1. LaCO (space group C2/m): r2SCAN+rVV10 elastic shear modulus 25 GPa, Young's modulus 68 GPa
2. Zr15VSi16 (space group Cm): r²SCAN elastic shear modulus 97 GPa, Young's modulus 238 GPa
3. tetragonal Ga2SiTe (space group I-42d, No. 122): r²SCAN elastic shear modulus 36 GPa, Young's modulus 89 GPa
4. trigonal Pb2As2Te5 (space group P-3m1, No. 164): r2SCAN+rVV10 elastic shear modulus 25 GPa, Young's modulus 62 GPa